crystal & space group & method & DOS(E$_F$) [per eV per atom] \\
\hline
hexagonal Re$_3$N & P-6m2 & r2SCAN & 0.42 \\
monoclinic Ca$_3$Ag$_7$Ga$_4$ & C2/m & r2SCAN & 0.39 \\
orthorhombic YWC$_2$ & Pnma & r2SCAN & 0.28 \\
tetragonal Sc$_2$Cu$_2$Bi & P4/mbm & r2SCAN & 0.31 \\
tetragonal PdCu$_4$Au$_5$ & P4/mmm & r2SCAN & 0.28 \\
IrCu2Zn & I-4m2 & r2SCAN & 0.46 \\
monoclinic K$_2$RuOs$_3$O$_{12}$ & C2 & r2SCAN & 0.26 \\
tetragonal Mg$_4$MnRh$_5$ & P4/mmm & r2SCAN & 0.49 \\
BaLaAg2 & Pmn21 & r2SCAN & 0.90 \\
Mn4GaAl5 & C2/m & r2SCAN & 0.42 \\
monoclinic Fe$_3$Ni$_7$Pd$_2$ & C2/m & r2SCAN & 0.87 \\
Ca2FeO4 & I41/acd & r2SCAN+U & 0.096 \\